When AgYTe2 (P3m1) (spin-unpolarized) is calculated with r²SCAN+rVV10, the density is 5.99 g/cm3 and the cohesive energy is 4.18 eV atom⁻¹. In the lab, AgYTe2 (trigonal, CuScS2 type, P3m1) shows a density of 6.6 g/cm³ (X-ray). We ran r2SCAN on BaCaZr2O6 (Imm2) and found that its density is 5.42 g/cm3, its energy above the convex hull of competing phases is 44 meV/atom and its cohesive energy is 6.81 eV atom⁻¹.